- monoclinic Zn2HgTe3 [Cc], start: HSE06: G₀W₀@HSE06 lowest direct HSE06+G0W0 bandgap 1.78 eV, Eg^dir − Eg (HSE06+G0W0) 0.00 eV
- rhombohedral IrIn15O24 [R-3], start: HSE06: G₀W₀@HSE06 lowest direct HSE06+G0W0 bandgap 1.67 eV, Eg^dir − Eg (HSE06+G0W0) 0.00 eV
- ZnGa2SnN4 [Pc], start: HSE06: G₀W₀@HSE06 lowest direct HSE06+G0W0 bandgap 2.62 eV, Eg^dir − Eg (HSE06+G0W0) 0.00 eV